{"formula": "non-crystalline SiO2", "case": "reaction Si-O + H2O → Si-OH + H-O of one molecule with one Si-O bond, at one 1.63 Å bond picked as typical, with the attacked Si bonded to 4 O, and the leaving O to 2 Si at an angle of 142° to the bond, in the product", "xc": "r2SCAN+rVV10", "remark": "a learned potential made the glass", "Si(attacked)–O(leaving) distance [angstrom]": 2.79, "Si(attacked)–O(molecule) distance [angstrom]": 1.63, "distance of the transferred hydrogen atom from the molecule's oxygen atom [angstrom]": 3.40, "distance between the leaving O and the transferred H [angstrom]": 0.97}
{"formula": "organosilicate glass (SiCOH) with two methyl groups to three Si (modelled as Si27C18O45H54)", "case": "reaction Si-O + H2O → Si-OH + H-O of one molecule with one Si-O bond, at one 1.64 Å bond picked for a low product, with the attacked Si bonded to 3 O and 1 C, and the leaving O to 2 Si at an angle of 140° to the bond, with the molecule beside it, before it reacts", "xc": "r2SCAN+rVV10", "remark": "the glass is a bond-switching model", "Si(attacked)–O(leaving) distance [angstrom]": 1.64, "Si(attacked)–O(molecule) distance [angstrom]": 4.19, "distance of the transferred hydrogen atom from the molecule's oxygen atom [angstrom]": 0.97, "distance between the leaving O and the transferred H [angstrom]": 4.90}